Calculated properties

Zr3Cu4Ge2 [P-62m, No. 189] / PBEsol, quasi-harmonic to first order / average linear thermal expansion coefficient from 300 to 1000 K calculated with PBEsol 10.9 ppm/K / direction-averaged linear CTE at 300 K from PBEsol 10.4 ppm/K / Grüneisen γ (PBEsol, 300 K) 1.81
CaIn2Sn2 [Cmmm, No. 65] / r²SCAN / V/N 26.4 Å3/atom